When the gas-phase reaction V(SiMe3)4 → V(SiMe3)3 + SiMe3 is calculated with ωB97M(2)//PBE0-D3(BJ) (remark: not checked against measurements), the bond dissociation enthalpy, ΔH_298 is 185.0 kJ mol⁻¹.
When the gas-phase reaction NCl → N + Cl is calculated with ωB97M-V//PBE0-D3(BJ) (remark: not checked against measurements; unsure, as CCSD(T) disagrees), the bond dissociation enthalpy, ΔH_298 is 277.6 kJ mol⁻¹, the Gibbs free energy of reaction at 298 K and 1 bar is 249 kJ mol⁻¹, the Gibbs free energy of reaction at 500 K and 1 bar is 230 kJ mol⁻¹ and the Gibbs free energy of reaction at 700 K and 1 bar is 209 kJ mol⁻¹.